aqueous conversion of [Ga(C2H7NO)(H2O)4]³⁺ (octahedral, singlet, ligand bound by 1 alcohol OH and 1 amine N, protonated at coordinated alcohol O) to [Ga(C2H8NO)(OH)(H2O)4]³⁺ (octahedral, singlet, ligand bound by 1 alcohol OH, protonated at amine N and coordinated alcohol O), balanced by liquid water; ligand, in any protonation state: ethanolamine by r2SCAN-D4/SMD//B3LYP-D4 with no outer waters (remark: not checked against measurements) -> standard Gibbs free energy change at 25 °C -1.0 kJ/mol
aqueous conversion of [Zr(NO3)(OH)(H2O)5]²⁺ (dodecahedral, singlet, ligand bound by 2 O) to [Zr(NO3)(OH)(H2O)4]²⁺ (pentagonal bipyramidal, singlet, ligand bound by 2 O), balanced by liquid water; ligand, in any protonation state: nitrate by PBE0-D3(BJ)/SMD//B3LYP-D4 with no outer waters (remark: not checked against measurements) -> standard Gibbs free energy change at 25 °C -3.5 kJ/mol
the aqueous conversion of [Sb(OH)(H2O)4]²⁺ (distorted square pyramidal, singlet) to [Sb(OH)(H2O)5]²⁺ (pentagonal pyramidal, singlet), balanced by liquid water by r2SCAN-D4/SMD//B3LYP-D4 with no outer waters (remark: not checked against measurements) -> standard Gibbs free energy change at 25 °C -3.9 kJ/mol
aqueous conversion of [TiCl(H2O)5]³⁺ (octahedral, singlet) to [TiCl(H2O)6]³⁺ (pentagonal bipyramidal, singlet), balanced by liquid water by ωB97M-V/SMD//B3LYP-D4 with no outer waters (remark: not checked against measurements) -> standard Gibbs free energy change at 25 °C 2.2 kJ/mol
aqueous conversion of [WO(C3H4O3)(OH)2(H2O)] (distorted octahedral, singlet, ligand bound by 1 alcohol O and 1 carboxyl O) to [WO(C3H4O3)(OH)2] (square pyramidal, singlet, ligand bound by 1 alcohol O and 1 carboxyl O), balanced by liquid water; ligand, in any protonation state: L-lactate by r2SCAN-D4/SMD//B3LYP-D4 with no outer waters (remark: not checked against measurements) -> standard Gibbs free energy change at 25 °C 13.8 kJ/mol
the aqueous conversion of [In(HO2)(H2O)5]²⁺ (octahedral, singlet, ligand bound by 1 O, protonated at O) to [In(HO2)(H2O)6]²⁺ (capped octahedral, singlet, ligand bound by 1 O, protonated at O), balanced by liquid water; ligand, in any protonation state: peroxide by PBE0-D3(BJ)/SMD//B3LYP-D4 with no outer waters (remark: not checked against measurements) -> standard Gibbs free energy change at 25 °C 19.8 kJ/mol
aqueous conversion of [MnF3(H2O)3] (octahedral, quintet) to [MnF3(H2O)2] (square pyramidal, quintet), balanced by liquid water by PBE0-D3(BJ)/SMD//B3LYP-D4 with no outer waters (remark: not checked against measurements) -> standard Gibbs free energy change at 25 °C 5.3 kJ/mol
aqueous conversion of [Pb(C6H5N3)(H2O)4]²⁺ (roughly square pyramidal, singlet, ligand bound by 1 ring N, protonated at ring N) to [Pb(C6H5N3)(H2O)5]²⁺ (octahedral, singlet, ligand bound by 1 ring N, protonated at ring N), balanced by liquid water; ligand, in any protonation state: benzotriazole by ωB97M-V/SMD//B3LYP-D4 with no outer waters (remark: not checked against measurements) -> standard Gibbs free energy change at 25 °C 11.7 kJ/mol
the aqueous conversion of [Cu(C2H8N2)2(H2O)2]²⁺ (octahedral, doublet, ligand bound by 4 amine N) to [Cu(C2H8N2)2(H2O)]²⁺ (square pyramidal, doublet, ligand bound by 4 amine N), balanced by liquid water; ligand, in any protonation state: ethylenediamine by LC-ωPBE-D3(BJ)/SMD//B3LYP-D4 with no outer waters (remark: not checked against measurements) -> standard Gibbs free energy change at 25 °C -6.8 kJ/mol
aqueous conversion of [Ge(C2O4)(OH)3(H2O)]⁻ (distorted octahedral, singlet, ligand bound by 2 carboxyl O) to [Ge(C2O4)(OH)3]⁻ (trigonal bipyramidal, singlet, ligand bound by 2 carboxyl O), balanced by liquid water; ligand, in any protonation state: oxalate by ωB97M-V/SMD//B3LYP-D4 with no outer waters (remark: not checked against measurements) -> standard Gibbs free energy change at 25 °C -12.4 kJ/mol
aqueous conversion of [TaF3(OH)2(H2O)] (octahedral, singlet) to [TaOF3(H2O)2] (octahedral, singlet), balanced by liquid water by LC-ωPBE-D3(BJ)/SMD//B3LYP-D4 with no outer waters (remark: not checked against measurements) -> standard Gibbs free energy change at 25 °C 6.6 kJ/mol
aqueous conversion of [Co(O2)(H2O)5]⁺ (octahedral, quintet, ligand bound by 1 O) to [Co(O2)(H2O)4]⁺ (octahedral, quintet, ligand bound by 2 O), balanced by liquid water; ligand, in any protonation state: peroxide by PBE0-D3(BJ)/SMD//B3LYP-D4 with no outer waters (remark: not checked against measurements; a ligand is largely a radical, so the oxidation state is only formal) -> standard Gibbs free energy change at 25 °C 5.5 kJ/mol
aqueous conversion of [MoCl2(OH)3(H2O)]⁻ (distorted octahedral, triplet) to [MoOCl2(OH)(H2O)]⁻ (trigonal bipyramidal, singlet), balanced by liquid water by ωB97M-V/SMD//B3LYP-D4 with no outer waters (remark: not checked against measurements) -> standard Gibbs free energy change at 25 °C 18.3 kJ/mol
aqueous conversion of [Cu(CHO2)(H2O)5]⁺ (octahedral, doublet, ligand bound by 1 carboxyl O) to [Cu(CHO2)(H2O)4]⁺ (square pyramidal, doublet, ligand bound by 1 carboxyl O), balanced by liquid water; ligand, in any protonation state: formate by r2SCAN-D4/SMD//B3LYP-D4 with no outer waters (remark: not checked against measurements) -> standard Gibbs free energy change at 25 °C -0.7 kJ/mol
aqueous conversion of [Ta(C2H4O2)(OH)3(H2O)] (distorted octahedral, singlet, ligand bound by 2 alcohol O) to [Ta(C2H5O2)(OH)4(H2O)] (octahedral, singlet, ligand bound by 1 alcohol O, protonated at alcohol O), balanced by liquid water; ligand, in any protonation state: ethylene glycol by ωB97M-V/SMD//B3LYP-D4 with no outer waters (remark: not checked against measurements) -> standard Gibbs free energy change at 25 °C 14.6 kJ/mol
aqueous conversion of [Fe(NH3)3(H2O)3]²⁺ (octahedral, quintet) to [Fe(NH3)3(H2O)2]²⁺ (trigonal bipyramidal, quintet), balanced by liquid water by ωB97M-V/SMD//B3LYP-D4 with no outer waters (remark: not checked against measurements) -> standard Gibbs free energy change at 25 °C 10.1 kJ/mol
aqueous conversion of [Cd(C3H3N2)(H2O)5]⁺ (octahedral, singlet, ligand bound by 1 ring N) to [Cd(C3H3N2)(H2O)4]⁺ (trigonal bipyramidal, singlet, ligand bound by 1 ring N), balanced by liquid water; ligand, in any protonation state: pyrazole by r2SCAN-D4/SMD//B3LYP-D4 with no outer waters (remark: not checked against measurements) -> standard Gibbs free energy change at 25 °C 8.1 kJ/mol
aqueous conversion of [Hf(C2O4)(OH)4]²⁻ (distorted octahedral, singlet, ligand bound by 2 carboxyl O) to [Hf(C2O4)(OH)4(H2O)]²⁻ (pentagonal bipyramidal, singlet, ligand bound by 2 carboxyl O), balanced by liquid water; ligand, in any protonation state: oxalate by r2SCAN-D4/SMD//B3LYP-D4 with no outer waters (remark: not checked against measurements) -> standard Gibbs free energy change at 25 °C 23.3 kJ/mol
aqueous conversion of [Cu(NH3)3(H2O)2]²⁺ (square pyramidal, doublet) to [Cu(NH3)3(H2O)]²⁺ (square planar, doublet), balanced by liquid water by ωB97M-V/SMD//B3LYP-D4 with no outer waters (remark: not checked against measurements) -> standard Gibbs free energy change at 25 °C 7.9 kJ/mol
aqueous conversion of [La(C5H7O2)(H2O)7]²⁺ (tricapped trigonal prismatic, singlet, ligand bound by 2 carbonyl O) to [La(C5H7O2)(H2O)6]²⁺ (square antiprismatic, singlet, ligand bound by 2 carbonyl O), balanced by liquid water; ligand, in any protonation state: acetylacetonate by LC-ωPBE-D3(BJ)/SMD//B3LYP-D4 with no outer waters (remark: not checked against measurements) -> standard Gibbs free energy change at 25 °C -5.6 kJ/mol
the aqueous conversion of [NbO(H3SiO4)(OH)3(H2O)]⁻ (distorted octahedral, singlet, ligand bound by 1 O, protonated at O ×3) to [NbO(H3SiO4)(OH)3]⁻ (trigonal bipyramidal, singlet, ligand bound by 1 O, protonated at O ×3), balanced by liquid water; ligand, in any protonation state: silicate by ωB97M-V/SMD//B3LYP-D4 with no outer waters (remark: not checked against measurements) -> standard Gibbs free energy change at 25 °C -5.4 kJ/mol
aqueous conversion of [Cu(CH4N2S)(H2O)3]⁺ (distorted tetrahedral, singlet, ligand bound by 1 S) to [Cu(CH4N2S)(H2O)2]⁺ (T-shaped, singlet, ligand bound by 1 S), balanced by liquid water; ligand, in any protonation state: thiourea by r2SCAN-D4/SMD//B3LYP-D4 with no outer waters (remark: not checked against measurements) -> standard Gibbs free energy change at 25 °C -3.4 kJ/mol
aqueous conversion of [CoCl3(OH)(H2O)2]⁻ (octahedral, singlet) to [CoCl3(OH)]⁻ (tetrahedral, quintet), balanced by liquid water by PBE0-D3(BJ)/SMD//B3LYP-D4 with no outer waters (remark: not checked against measurements; a closed shell was kept, though an open one is lower) -> standard Gibbs free energy change at 25 °C -88.5 kJ/mol
aqueous conversion of [Ca(C3H2O4)(H2O)7] (square antiprismatic, singlet, ligand bound by 1 carboxyl O) to [Ca(C3H2O4)(H2O)6] (capped trigonal prismatic, singlet, ligand bound by 1 carboxyl O), balanced by liquid water; ligand, in any protonation state: malonate by r2SCAN-D4/SMD//B3LYP-D4 with no outer waters (remark: not checked against measurements) -> standard Gibbs free energy change at 25 °C 0.3 kJ/mol
aqueous conversion of [Bi(NO3)(H2O)7]²⁺ (square antiprismatic, singlet, ligand bound by 1 O) to [Bi(NO3)(H2O)5]²⁺ (pentagonal bipyramidal, singlet, ligand bound by 2 O), balanced by liquid water; ligand, in any protonation state: nitrate by PBE0-D3(BJ)/SMD//B3LYP-D4 with no outer waters (remark: not checked against measurements) -> standard Gibbs free energy change at 25 °C 5.6 kJ/mol
conversion of singlet distorted octahedral [CrO2Cl2(H2O)2] to singlet trigonal bipyramidal [CrO2Cl2(H2O)] in aqueous solution, balanced by liquid water by r2SCAN-D4/SMD//B3LYP-D4 with no outer waters (remark: not checked against measurements) -> standard Gibbs free energy change at 25 °C 1.1 kJ/mol
aqueous conversion of [HfF3(OH)(H2O)2] (octahedral, singlet) to [HfF3(OH)(H2O)3] (capped octahedral, singlet), balanced by liquid water by r2SCAN-D4/SMD//B3LYP-D4 with no outer waters (remark: not checked against measurements) -> standard Gibbs free energy change at 25 °C 26.2 kJ/mol
the aqueous conversion of [In(C6H4NO2)(H2O)4]²⁺ (octahedral, singlet, ligand bound by 1 carboxyl O and 1 ring N) to [In(C6H4NO2)(H2O)5]²⁺ (capped trigonal prismatic, singlet, ligand bound by 1 carboxyl O and 1 ring N), balanced by liquid water; ligand, in any protonation state: picolinate by r2SCAN-D4/SMD//B3LYP-D4 with no outer waters (remark: not checked against measurements) -> standard Gibbs free energy change at 25 °C 6.7 kJ/mol
aqueous conversion of [Bi(NH3)4(H2O)4]³⁺ (distorted dodecahedral, singlet) to [Bi(NH3)4]³⁺ (seesaw, singlet), balanced by liquid water by ωB97M-V/SMD//B3LYP-D4 with no outer waters (remark: not checked against measurements) -> standard Gibbs free energy change at 25 °C 5.5 kJ/mol
aqueous conversion of [Cu(C7H5O2)(H2O)2] (T-shaped, singlet, ligand bound by 1 carboxyl O) to [Cu(C7H5O2)(H2O)] (linear, singlet, ligand bound by 1 carboxyl O), balanced by liquid water; ligand, in any protonation state: benzoate by ωB97M-V/SMD//B3LYP-D4 with no outer waters (remark: not checked against measurements) -> standard Gibbs free energy change at 25 °C -4.8 kJ/mol
aqueous conversion of [TiO(C6H4O2)(OH)2]²⁻ (distorted square pyramidal, singlet, ligand bound by 2 phenolic O) to [Ti(C6H4O2)(OH)4]²⁻ (octahedral, singlet, ligand bound by 2 phenolic O), balanced by liquid water; ligand, in any protonation state: catecholate by r2SCAN-D4/SMD//B3LYP-D4 with no outer waters (remark: not checked against measurements) -> standard Gibbs free energy change at 25 °C 6.1 kJ/mol
aqueous conversion of [Sb(HPO4)(OH)2(H2O)]⁻ (seesaw, singlet, ligand bound by 1 phosphoryl O, protonated at phosphoryl O) to [Sb(H2PO4)(OH)3]⁻ (seesaw, singlet, ligand bound by 1 phosphoryl O, protonated at phosphoryl O ×2), balanced by liquid water; ligand, in any protonation state: phosphate by ωB97M-V/SMD//B3LYP-D4 with 12 explicit outer waters and a learned potential's vibrations (remark: not checked against measurements; unsure by about 10 kJ/mol) -> standard Gibbs free energy change at 25 °C 9.0 kJ/mol